Relaxed structures from a DFT study of NH2NH adsorbed on Ir(211) precovered with 1.6 (EtCp) per nm²

They can include metastable forms and reference structures, such as a clean host or a free molecule. Learned potentials proposed many of the starting structures, and made any amorphous part.

A slab (C21H30Ir120N2), relaxed in rev-vdW-DF2 with the first 60 atoms held:
173
Lattice="13.643 0 0 -2.7286 13.3674 0 0 0 25" pbc="T T F"
Ir 6.822 0 6
Ir -0.273 1.337 6
Ir 6.276 2.674 6
Ir -0.819 4.01 6
Ir 5.73 5.347 6
Ir -1.364 6.684 6
Ir 5.184 8.02 6
Ir -1.91 9.357 6
Ir 4.639 10.694 6
Ir -2.456 12.031 6
Ir 2.183 0.446 6.788
Ir 8.732 1.782 6.788
Ir 1.637 3.119 6.788
Ir 8.186 4.456 6.788
Ir 1.091 5.792 6.788
Ir 7.64 7.129 6.788
Ir 0.546 8.466 6.788
Ir 7.094 9.803 6.788
Ir 0 11.139 6.788
Ir 6.549 12.476 6.788
Ir 11.187 0.891 7.575
Ir 4.093 2.228 7.575
Ir 10.642 3.565 7.575
Ir 3.547 4.901 7.575
Ir 10.096 6.238 7.575
Ir 3.002 7.575 7.575
Ir 9.55 8.912 7.575
Ir 2.456 10.248 7.575
Ir 9.004 11.585 7.575
Ir 1.91 12.922 7.575
Ir 0 0 8.363
Ir 6.549 1.337 8.363
Ir -0.546 2.674 8.363
Ir 6.003 4.01 8.363
Ir -1.091 5.347 8.363
Ir 5.457 6.684 8.363
Ir -1.637 8.02 8.363
Ir 4.912 9.357 8.363
Ir -2.183 10.694 8.363
Ir 4.366 12.031 8.363
Ir 9.004 0.446 9.151
Ir 1.91 1.782 9.151
Ir 8.459 3.119 9.151
Ir 1.364 4.456 9.151
Ir 7.913 5.792 9.151
Ir 0.819 7.129 9.151
Ir 7.367 8.466 9.151
Ir 0.273 9.803 9.151
Ir 6.822 11.139 9.151
Ir -0.273 12.476 9.151
Ir 4.366 0.891 9.938
Ir 10.914 2.228 9.938
Ir 3.82 3.565 9.938
Ir 10.369 4.901 9.938
Ir 3.274 6.238 9.938
Ir 9.823 7.575 9.938
Ir 2.729 8.912 9.938
Ir 9.277 10.248 9.938
Ir 2.183 11.585 9.938
Ir 8.732 12.922 9.938
Ir 6.791 0.002 10.711
Ir 13.345 1.337 10.718
Ir 6.25 2.668 10.717
Ir 12.804 4.009 10.716
Ir 5.704 5.349 10.731
Ir 12.257 6.674 10.723
Ir 5.166 8.012 10.723
Ir 11.704 9.353 10.724
Ir 4.613 10.682 10.727
Ir 11.159 12.02 10.718
Ir -0.02 11.13 11.447
Ir 2.148 0.445 11.456
Ir 8.7 1.776 11.45
Ir 1.606 3.127 11.48
Ir 8.159 4.457 11.452
Ir 1.07 5.781 11.48
Ir 7.622 7.137 11.48
Ir 0.531 8.454 11.452
Ir 7.073 9.787 11.486
Ir 6.518 12.46 11.463
Ir 11.19 0.884 12.254
Ir 4.097 2.247 12.274
Ir 10.65 3.561 12.26
Ir 3.55 4.909 12.287
Ir 10.107 6.248 12.284
Ir 3.014 7.577 12.33
Ir 9.548 8.917 12.288
Ir 2.463 10.245 12.297
Ir 9.014 11.581 12.312
Ir 1.91 12.903 12.277
Ir 13.088 2.677 13.119
Ir 6.005 4.006 13.124
Ir -1.092 5.351 13.139
Ir 5.468 6.682 13.137
Ir -1.638 8.024 13.128
Ir 4.916 9.349 13.108
Ir -2.178 10.695 13.134
Ir 4.357 12.042 13.098
Ir 10.911 13.355 13.12
Ir 6.539 1.34 13.155
Ir 0.216 9.8 13.747
Ir 8.944 0.446 13.77
Ir 1.879 1.744 13.759
Ir 8.431 3.098 13.774
Ir 7.898 5.748 13.76
Ir 0.783 7.15 13.762
Ir 6.785 11.166 13.779
Ir -0.303 12.475 13.771
Ir 1.308 4.436 13.901
Ir 7.318 8.462 13.92
Ir 4.262 0.868 14.487
Ir 10.283 4.825 14.501
Ir 8.643 12.945 14.54
Ir 10.827 2.229 14.56
Ir 3.738 3.501 14.558
Ir 3.189 6.225 14.567
Ir 9.751 7.506 14.553
Ir 2.661 8.929 14.592
Ir 9.212 10.265 14.564
Ir 2.089 11.612 14.598
H 5.687 11.025 15.838
N 11.447 0.964 16.09
H -0.212 1.06 16.07
C 1.489 4.454 16.077
C 7.545 8.515 16.101
H 6.621 3.966 16.206
H -0.996 7.609 16.215
C 2.578 3.463 16.372
C 2.125 5.78 16.377
C 8.586 7.472 16.369
C 8.252 9.808 16.41
H 0.484 4.266 16.479
H 6.539 8.354 16.512
C 1.87 9.406 16.545
C 1.449 10.837 16.542
H 5.054 13.325 16.529
C 3.317 9.395 16.627
C 9.646 9.544 16.646
H 2.355 2.452 16.719
C 3.816 4.141 16.681
C 3.526 5.594 16.656
H 8.317 6.465 16.694
H 1.532 6.617 16.743
C 9.86 8.081 16.673
C 3.774 10.77 16.694
C 2.637 11.643 16.713
H 10.723 0.833 16.802
N 12.693 1.181 16.779
H 7.739 10.674 16.823
H 0.448 11.154 16.834
C 5.181 11.175 16.842
H 1.223 8.631 16.95
H 3.927 8.572 17
H 12.72 2.17 17.063
H 10.328 10.243 17.133
H 2.667 12.67 17.073
C 6.308 4.162 17.242
H 4.155 6.307 17.193
C -1.298 7.893 17.237
H -1.207 8.988 17.316
C 5.415 12.612 17.289
H 4.958 2.47 17.355
H 6.305 5.255 17.388
H 10.848 6.336 17.394
H 6.493 12.787 17.427
C 4.93 3.562 17.515
C 10.92 7.43 17.522
H 5.684 10.453 17.509
H 7.063 3.734 17.919
H -0.597 7.441 17.957
H 4.914 12.828 18.245
H 4.663 3.72 18.579
H 10.671 7.643 18.581

A slab (C21H30Ir120N2), relaxed in rev-vdW-DF2 with the first 60 atoms held:
173
Lattice="13.643 0 0 -2.7286 13.3674 0 0 0 25" pbc="T T F"
Ir 6.822 0 6
Ir -0.273 1.337 6
Ir 6.276 2.674 6
Ir -0.819 4.01 6
Ir 5.73 5.347 6
Ir -1.364 6.684 6
Ir 5.184 8.02 6
Ir -1.91 9.357 6
Ir 4.639 10.694 6
Ir -2.456 12.031 6
Ir 2.183 0.446 6.788
Ir 8.732 1.782 6.788
Ir 1.637 3.119 6.788
Ir 8.186 4.456 6.788
Ir 1.091 5.792 6.788
Ir 7.64 7.129 6.788
Ir 0.546 8.466 6.788
Ir 7.094 9.803 6.788
Ir 0 11.139 6.788
Ir 6.549 12.476 6.788
Ir 11.187 0.891 7.575
Ir 4.093 2.228 7.575
Ir 10.642 3.565 7.575
Ir 3.547 4.901 7.575
Ir 10.096 6.238 7.575
Ir 3.002 7.575 7.575
Ir 9.55 8.912 7.575
Ir 2.456 10.248 7.575
Ir 9.004 11.585 7.575
Ir 1.91 12.922 7.575
Ir 0 0 8.363
Ir 6.549 1.337 8.363
Ir -0.546 2.674 8.363
Ir 6.003 4.01 8.363
Ir -1.091 5.347 8.363
Ir 5.457 6.684 8.363
Ir -1.637 8.02 8.363
Ir 4.912 9.357 8.363
Ir -2.183 10.694 8.363
Ir 4.366 12.031 8.363
Ir 9.004 0.446 9.151
Ir 1.91 1.782 9.151
Ir 8.459 3.119 9.151
Ir 1.364 4.456 9.151
Ir 7.913 5.792 9.151
Ir 0.819 7.129 9.151
Ir 7.367 8.466 9.151
Ir 0.273 9.803 9.151
Ir 6.822 11.139 9.151
Ir -0.273 12.476 9.151
Ir 4.366 0.891 9.938
Ir 10.914 2.228 9.938
Ir 3.82 3.565 9.938
Ir 10.369 4.901 9.938
Ir 3.274 6.238 9.938
Ir 9.823 7.575 9.938
Ir 2.729 8.912 9.938
Ir 9.277 10.248 9.938
Ir 2.183 11.585 9.938
Ir 8.732 12.922 9.938
Ir 6.792 0.002 10.712
Ir 13.345 1.339 10.714
Ir 6.248 2.669 10.718
Ir 12.802 4.011 10.716
Ir 5.703 5.349 10.731
Ir 12.258 6.675 10.723
Ir 5.165 8.012 10.722
Ir 11.707 9.352 10.723
Ir 4.612 10.682 10.727
Ir 11.159 12.018 10.717
Ir 8.698 1.777 11.445
Ir -0.018 11.13 11.447
Ir 2.145 0.443 11.458
Ir 1.606 3.128 11.483
Ir 8.158 4.457 11.451
Ir 1.07 5.782 11.482
Ir 7.619 7.138 11.481
Ir 0.531 8.454 11.453
Ir 7.071 9.787 11.484
Ir 6.518 12.461 11.461
Ir 11.194 0.879 12.252
Ir 4.093 2.247 12.274
Ir 10.646 3.554 12.274
Ir 3.549 4.909 12.287
Ir 10.104 6.254 12.28
Ir 3.011 7.578 12.329
Ir 9.55 8.91 12.283
Ir 2.465 10.246 12.298
Ir 9.014 11.574 12.305
Ir 1.912 12.903 12.278
Ir 13.089 2.675 13.107
Ir 6.002 4.007 13.121
Ir -1.094 5.354 13.142
Ir 5.467 6.683 13.139
Ir -1.638 8.024 13.129
Ir 4.913 9.347 13.102
Ir -2.174 10.692 13.133
Ir 4.364 12.045 13.098
Ir 10.909 13.353 13.105
Ir 6.543 1.34 13.154
Ir 0.218 9.801 13.749
Ir 8.961 0.456 13.766
Ir 1.879 1.744 13.763
Ir 8.436 3.102 13.775
Ir 7.893 5.745 13.758
Ir 0.783 7.15 13.764
Ir 6.799 11.167 13.783
Ir -0.301 12.474 13.771
Ir 1.306 4.436 13.908
Ir 7.312 8.466 13.921
Ir 4.264 0.868 14.488
Ir 10.842 2.242 14.546
Ir 10.276 4.852 14.501
Ir 8.636 12.949 14.547
Ir 3.739 3.501 14.559
Ir 3.19 6.227 14.566
Ir 9.747 7.506 14.555
Ir 2.667 8.932 14.591
Ir 9.224 10.248 14.557
Ir 2.092 11.614 14.601
H 5.697 11.057 15.818
C 1.499 4.459 16.084
C 7.543 8.532 16.102
H 12.846 2.178 16.231
H 6.636 3.98 16.198
H -0.998 7.608 16.21
N 12.071 0.259 16.288
N 11.931 1.706 16.301
H 13.069 0.041 16.409
C 2.592 3.47 16.377
C 2.134 5.787 16.378
C 8.582 7.487 16.371
C 8.254 9.824 16.405
H 7.705 0 16.469
H 0.501 4.279 16.509
H 6.537 8.376 16.517
C 1.462 10.833 16.548
C 1.901 9.408 16.551
C 3.35 9.418 16.614
C 9.649 9.557 16.641
H 2.375 2.459 16.727
C 3.83 4.151 16.679
C 3.538 5.603 16.653
H 8.31 6.482 16.699
H 1.541 6.623 16.746
C 9.859 8.092 16.671
C 3.788 10.801 16.68
C 2.638 11.656 16.713
H 7.748 10.698 16.808
H 0.457 11.137 16.84
C 5.19 11.232 16.818
H 1.27 8.627 16.971
H 3.976 8.603 16.98
H 10.331 10.251 17.136
H 2.658 12.684 17.073
H 11.448 2 17.159
C 6.324 4.177 17.235
H 4.166 6.319 17.187
C -1.297 7.898 17.23
C 5.406 12.685 17.222
H 4.978 2.483 17.35
H -1.201 8.993 17.302
H 6.481 12.908 17.286
H 6.318 5.27 17.379
H 10.843 6.348 17.396
C 4.947 3.574 17.51
C 10.919 7.442 17.521
H 5.705 10.535 17.503
H 7.08 3.751 17.911
H -0.596 7.447 17.951
H 4.946 12.905 18.198
H 4.683 3.733 18.576
H 10.673 7.66 18.58

A slab (C21H30Ir120N2), relaxed in rev-vdW-DF2 with the first 60 atoms held:
173
Lattice="13.643 0 0 -2.7286 13.3674 0 0 0 25" pbc="T T F"
Ir 6.822 0 6
Ir -0.273 1.337 6
Ir 6.276 2.674 6
Ir -0.819 4.01 6
Ir 5.73 5.347 6
Ir -1.364 6.684 6
Ir 5.184 8.02 6
Ir -1.91 9.357 6
Ir 4.639 10.694 6
Ir -2.456 12.031 6
Ir 2.183 0.446 6.788
Ir 8.732 1.782 6.788
Ir 1.637 3.119 6.788
Ir 8.186 4.456 6.788
Ir 1.091 5.792 6.788
Ir 7.64 7.129 6.788
Ir 0.546 8.466 6.788
Ir 7.094 9.803 6.788
Ir 0 11.139 6.788
Ir 6.549 12.476 6.788
Ir 11.187 0.891 7.575
Ir 4.093 2.228 7.575
Ir 10.642 3.565 7.575
Ir 3.547 4.901 7.575
Ir 10.096 6.238 7.575
Ir 3.002 7.575 7.575
Ir 9.55 8.912 7.575
Ir 2.456 10.248 7.575
Ir 9.004 11.585 7.575
Ir 1.91 12.922 7.575
Ir 0 0 8.363
Ir 6.549 1.337 8.363
Ir -0.546 2.674 8.363
Ir 6.003 4.01 8.363
Ir -1.091 5.347 8.363
Ir 5.457 6.684 8.363
Ir -1.637 8.02 8.363
Ir 4.912 9.357 8.363
Ir -2.183 10.694 8.363
Ir 4.366 12.031 8.363
Ir 9.004 0.446 9.151
Ir 1.91 1.782 9.151
Ir 8.459 3.119 9.151
Ir 1.364 4.456 9.151
Ir 7.913 5.792 9.151
Ir 0.819 7.129 9.151
Ir 7.367 8.466 9.151
Ir 0.273 9.803 9.151
Ir 6.822 11.139 9.151
Ir -0.273 12.476 9.151
Ir 4.366 0.891 9.938
Ir 10.914 2.228 9.938
Ir 3.82 3.565 9.938
Ir 10.369 4.901 9.938
Ir 3.274 6.238 9.938
Ir 9.823 7.575 9.938
Ir 2.729 8.912 9.938
Ir 9.277 10.248 9.938
Ir 2.183 11.585 9.938
Ir 8.732 12.922 9.938
Ir 13.353 1.333 10.717
Ir 6.248 2.676 10.732
Ir 12.8 4.004 10.723
Ir 5.711 5.337 10.723
Ir 12.25 6.678 10.725
Ir 5.16 8.008 10.726
Ir 11.704 9.35 10.719
Ir 4.608 10.697 10.711
Ir 11.162 12.029 10.718
Ir 4.066 13.363 10.718
Ir 0.525 8.456 11.445
Ir 6.517 12.47 11.448
Ir 2.152 0.455 11.483
Ir 8.705 1.787 11.451
Ir 1.617 3.106 11.482
Ir 8.168 4.463 11.48
Ir 1.076 5.781 11.454
Ir 7.618 7.112 11.486
Ir 7.063 9.787 11.462
Ir -0.033 11.138 11.455
Ir 11.188 0.897 12.253
Ir 4.094 2.235 12.286
Ir 10.655 3.565 12.31
Ir 3.56 4.903 12.331
Ir 10.097 6.227 12.289
Ir 3.01 7.572 12.298
Ir 9.562 8.894 12.286
Ir 2.458 10.229 12.276
Ir 9.01 11.591 12.26
Ir 1.912 12.939 12.274
Ir 6.547 1.337 13.131
Ir -0.545 2.679 13.119
Ir 6.014 4.01 13.14
Ir -1.088 5.352 13.13
Ir 5.459 6.677 13.105
Ir -1.635 8.019 13.132
Ir 4.903 9.373 13.092
Ir 11.452 10.681 13.133
Ir 10.903 13.362 13.121
Ir 4.358 12.03 13.157
Ir 0.763 7.127 13.747
Ir 8.946 0.423 13.765
Ir 8.44 3.076 13.76
Ir 1.332 4.475 13.765
Ir 7.333 8.495 13.779
Ir 0.241 9.8 13.768
Ir 6.791 11.149 13.772
Ir -0.308 12.437 13.758
Ir 1.853 1.764 13.91
Ir 7.86 5.798 13.92
Ir 10.845 2.172 14.541
Ir 9.17 10.279 14.501
Ir 2.078 11.56 14.486
Ir 4.284 0.825 14.558
Ir 3.738 3.551 14.569
Ir 10.291 4.841 14.56
Ir 3.21 6.258 14.591
Ir 9.757 7.601 14.559
Ir 2.633 8.939 14.602
Ir 8.659 12.881 14.559
H 6.223 8.395 15.827
N 11.482 0.927 16.076
C 2.041 1.784 16.082
C 8.081 5.862 16.1
H 7.185 1.173 16.231
H -0.478 4.833 16.214
C 3.124 0.786 16.371
H 12.434 1.134 16.395
C 2.684 3.107 16.381
C 9.121 4.82 16.374
C 8.789 7.156 16.406
H 1.048 1.594 16.514
H 7.075 5.705 16.512
C 2.432 6.73 16.547
C 1.988 8.154 16.544
H 5.478 10.698 16.478
C 3.881 6.744 16.617
C 10.183 6.892 16.647
C 4.366 1.456 16.68
C 4.086 2.911 16.655
H 8.854 3.814 16.704
C 10.395 5.428 16.682
C 4.314 8.129 16.685
C 3.16 8.98 16.718
H 0.162 13.143 16.713
H 2.097 3.944 16.756
H 8.275 8.023 16.815
H 0.981 8.455 16.83
C 5.714 8.565 16.825
H 9.693 0.712 16.902
H 1.8 5.946 16.962
H 4.507 5.931 16.987
H 10.867 7.589 17.134
H 3.174 10.006 17.081
N 10.656 0.785 17.248
H 4.72 3.621 17.191
C -0.761 5.183 17.221
H -0.637 6.278 17.232
C 5.918 10.02 17.228
C 6.858 1.432 17.251
H 6.872 2.53 17.333
H 6.992 10.256 17.282
H 2.74 13.141 17.39
C 5.464 0.869 17.527
H 11.331 3.687 17.48
C 11.445 4.782 17.545
H 6.229 7.872 17.513
H 8.152 13.246 17.682
H 7.584 1.033 17.977
H -0.067 4.753 17.96
H 5.464 10.236 18.209
H 5.198 1.055 18.587
H 11.219 5.058 18.595
